Simulation summary

[HSE06 hybrid DFT] AlInN2 (Pmc21): computed band gap = 2.52 eV; vs measured: Al0.5In0.5N (alloy, wurtzite, P63mc): optical gap 2.56 eV (film, sputtered on sapphire, degenerate n-type 10^20-10^21 cm-3, Burstein-Moss shifted)
[HISS] Hg5Se2Te3 (R3m): volume = 32.2 Å³ per atom